With r²SCAN+U, we obtain for FeSb2O4 in P4_2/m a sizes of spin moments (with spin-orbit coupling, Fe) of 3.43 μB.

With r²SCAN+rVV10, we obtain for Na3Bi3US8 in R-3m a sizes of spin moments (with spin-orbit coupling, U) of 1.76 μB.